LuWO4 [P2/c], +0.8% biaxial strain in the (010) plane | GGA-PBEsol | density of electronic states g(E) within roughly 0.4 eV on either side of the Fermi level 0.449 states/eV per atom | energy relative to the unstrained structure 1.295 meV atom⁻¹ | half-trace of the in-plane stress tensor (compression negative) 2.184 GPa
Ni3PdCd8 [Pm-3m, #221], at the lattice parameters of Ni3PdIn8 | r2SCAN meta-GGA (remark: doubtful) | density of electronic states g(E) within roughly 0.4 eV on either side of the Fermi level 0.434 states/eV per atom
Cd3HgSn4S4 [Cm], -1% uniaxial strain along [001] | HSE06 hybrid DFT | density of electronic states g(E) within roughly 0.4 eV on either side of the Fermi level 0.153 states/eV per atom | energy relative to the unstrained structure 0.262 meV atom⁻¹ | stress along the uniaxial loading direction (positive for tension) -0.295 GPa
Sc4ZrZn [P4/mmm, #123] | r2SCAN meta-GGA | density of electronic states g(E) within roughly 0.4 eV on either side of the Fermi level 1.181 states/eV per atom
ScTiSi [P4/nmm] | GGA-PBEsol | density of electronic states g(E) within roughly 0.4 eV on either side of the Fermi level 0.921 states/eV per atom
Zr4W4Al3Ga [Amm2, #38] | GGA-PBEsol | density of electronic states g(E) within roughly 0.4 eV on either side of the Fermi level 0.491 states/eV per atom
LiLuAg [P-62m, #189] | r2SCAN+SOC | density of electronic states g(E) within roughly 0.4 eV on either side of the Fermi level 0.683 states/eV per atom
YGe [P21/m, #11] | WC | density of electronic states g(E) within roughly 0.4 eV on either side of the Fermi level 0.522 states/eV per atom
Mg2RuInGa2 [C2/m] | r2SCAN+rVV10 | density of electronic states g(E) within roughly 0.4 eV on either side of the Fermi level 0.390 states/eV per atom
V3Zn6Al2Ga [C2/m, #12] | r2SCAN+SOC | density of electronic states g(E) within roughly 0.4 eV on either side of the Fermi level 0.332 states/eV per atom
LaPtGa3 [Fmm2, #42] | HISS | density of electronic states g(E) within roughly 0.4 eV on either side of the Fermi level 0.353 states/eV per atom
MnIn4 [Im-3m] | DFT-LDA | density of electronic states g(E) within roughly 0.4 eV on either side of the Fermi level 0.455 states/eV per atom | largest local spin magnetic moment μ_spin 1.908 μB
Hf3Zr3As3P2N [Cm] | HSE06 hybrid DFT | density of electronic states g(E) within roughly 0.4 eV on either side of the Fermi level 0.131 states/eV per atom | ΔH_mix relative to HfZrAsP (R3m) and HfZrAsN (R3m) 45.37 meV atom⁻¹
Sc6Bi2SbS3 [C2/m, #12] | HSE06 hybrid DFT | density of electronic states g(E) within roughly 0.4 eV on either side of the Fermi level 0.379 states/eV per atom
Ti2WAl9 [Fmmm, #69] | GGA-PBEsol | density of electronic states g(E) within roughly 0.4 eV on either side of the Fermi level 0.299 states/eV per atom | Voigt–Reuss–Hill shear modulus 103.0 GPa | E_Hill 243.2 GPa | polycrystalline Poisson's ratio ν (Hill average) 0.181 | aggregate compressional wave velocity VP 7.457 km s⁻¹ | transverse acoustic velocity vT in polycrystalline form 4.654 km s⁻¹
Al2Sn2Se3S [Fmm2, #42] | OFR2 | density of electronic states g(E) within roughly 0.4 eV on either side of the Fermi level 0.272 states/eV per atom
Mn2Mo [Fmmm, #69] | DFT-LDA (remark: doubtful) | density of electronic states g(E) within roughly 0.4 eV on either side of the Fermi level 1.601 states/eV per atom | DOS spin polarization near EF 22.07 % | largest local spin magnetic moment μ_spin 1.983 μB
Ti3Sn2S5Se5 [P3m1], at 4 GPa | DFT-LDA | density of electronic states g(E) within roughly 0.4 eV on either side of the Fermi level 0.290 states/eV per atom
V3Ta2TiC6 [P4mm, #99] | GGA-PBEsol | density of electronic states g(E) within roughly 0.4 eV on either side of the Fermi level 0.475 states/eV per atom | Voigt–Reuss–Hill shear modulus 219.4 GPa | E_Hill 534.0 GPa | elastic tensor component C11 608.1 GPa | elastic tensor component C12 217.6 GPa | elastic tensor component C13 131.5 GPa
Au8SeF6 [R-3, #148] | GGA-PBEsol | density of electronic states g(E) within roughly 0.4 eV on either side of the Fermi level 0.324 states/eV per atom | elastic tensor component C11 67.26 GPa | elastic tensor component C12 64.54 GPa | elastic tensor component C13 83.75 GPa | elastic tensor component C33 133.4 GPa | elastic tensor component C44 11.09 GPa
ordered Ta0.5Nb2.5Si [P-4m2, #115] | HSE06 hybrid DFT | density of electronic states g(E) within roughly 0.4 eV on either side of the Fermi level 0.704 states/eV per atom | Voigt–Reuss–Hill shear modulus 94.21 GPa | E_Hill 244.2 GPa | ΔH_mix relative to Nb3Si (Pm-3n) and Ta3Si (Pm-3n) -10.52 meV atom⁻¹ | polycrystalline Poisson's ratio ν (Hill average) 0.296 | aggregate compressional wave velocity VP 6.055 km s⁻¹
IrPtAg2Cu6 [Pm] | DFT-LDA | density of electronic states g(E) within roughly 0.4 eV on either side of the Fermi level 0.408 states/eV per atom
Y2Ti2SiGe [Imma, #74] | HSE06 hybrid DFT | density of electronic states g(E) within roughly 0.4 eV on either side of the Fermi level 0.694 states/eV per atom | Voigt–Reuss–Hill shear modulus 53.67 GPa | E_Hill 135.7 GPa | highest Gamma-point phonon wavenumber of the calculated cell 303.9 cm-1 | ΔH_mix relative to YTiGe (P4/nmm) and YTiSi (P4/nmm) 0.385 meV atom⁻¹ | polycrystalline Poisson's ratio ν (Hill average) 0.264
ordered Sn0.4Si0.4Ge0.2 [R3m, #160] | rev-vdW-DF2 | density of electronic states g(E) within roughly 0.4 eV on either side of the Fermi level 0.086 states/eV per atom | ΔH_mix relative to Sn2Si3 (R3m) and Sn2Ge3 (R3m) 14.22 meV atom⁻¹
RhPt3B4 [C222, #21] | r2SCAN meta-GGA | density of electronic states g(E) within roughly 0.4 eV on either side of the Fermi level 0.218 states/eV per atom | highest Gamma-point phonon wavenumber of the calculated cell 921.7 cm-1
Ta3GaC2 [P63/mmc, #194] | GGA-PBEsol | density of electronic states g(E) within roughly 0.4 eV on either side of the Fermi level 0.225 states/eV per atom | Voigt–Reuss–Hill shear modulus 158.7 GPa | E_Hill 391.3 GPa | elastic tensor component C11 460.3 GPa | elastic tensor component C12 136.4 GPa | elastic tensor component C13 155.3 GPa
L12 TiIr3 [Pm-3m, #221] | DFT-LDA | density of electronic states g(E) within roughly 0.4 eV on either side of the Fermi level 0.670 states/eV per atom
W2Mo2SiGe7 [I4mm, #107] | r2SCAN meta-GGA | density of electronic states g(E) within roughly 0.4 eV on either side of the Fermi level 0.198 states/eV per atom | highest Gamma-point phonon wavenumber of the calculated cell 346.2 cm-1 | ΔH_mix relative to WMoGe4 (P4/mmm) and WMoSi4 (P4/mmm) 13.29 meV atom⁻¹
Au3Zn2 [C2/m, #12] | GGA-PBEsol | density of electronic states g(E) within roughly 0.4 eV on either side of the Fermi level 0.246 states/eV per atom
HfPt4Se9Te [P3m1, #156] | rVV10 | density of electronic states g(E) within roughly 0.4 eV on either side of the Fermi level 0.297 states/eV per atom | Voigt–Reuss–Hill shear modulus 27.41 GPa | E_Hill 68.80 GPa | elastic tensor component C11 137.3 GPa | elastic tensor component C12 42.42 GPa | elastic tensor component C13 27.10 GPa
ordered Zr0.5Ti0.5Si [Amm2, #38] | r2SCAN+D3(BJ)+SOC | density of electronic states g(E) within roughly 0.4 eV on either side of the Fermi level 0.381 states/eV per atom | ΔH_mix relative to ZrSi (Cmcm) and TiSi (Cmcm) 44.25 meV atom⁻¹
Hf3Rh6Zn2Ga [Immm, #71] | r2SCAN+rVV10 | density of electronic states g(E) within roughly 0.4 eV on either side of the Fermi level 0.430 states/eV per atom